When a neutral V_Zr center in ZrNi4P2 (P42/mnm, No. 136) (28-atom supercell) is calculated with r2SCAN+rVV10, the near-Fermi-level density of states (DOS, window half-width ≈ 0.4 eV) is 0.657 states/eV per atom. When a Sb_Sn center in Zr5Sn3Si (P63/mcm, No. 193) (1 out of 12) is calculated with GGA-PBEsol, the near-Fermi-level density of states (DOS, window half-width ≈ 0.4 eV) is 0.558 states/eV per atom. We ran r²SCAN on a Cd_Al center (next to 6 Al, 6 Fe and 2 Mn) in MnFe5Al6 (Cmmm, No. 65) (1 out of 18) (remark: doubtful) and found that its near-Fermi-level density of states (DOS, window half-width ≈ 0.4 eV) is 0.545 states/eV per atom, its spin polarisation of the electronic states near the Fermi level is -28.01 %, its net magnetic moment of the simulation cell (spin only) is 30.28 μB and its maximum spin magnetic moment on a single atom is 3.523 μB. We ran GGA-PBEsol on a neutral Zr_Co center in ZrCoCu4 (F-43m, No. 216) (24-atom supercell) and found that its near-Fermi-level density of states (DOS, window half-width ≈ 0.4 eV) is 0.804 states/eV per atom, its spin polarisation of the electronic states near the Fermi level is -15.57 % and its maximum spin magnetic moment on a single atom is 0.453 μB.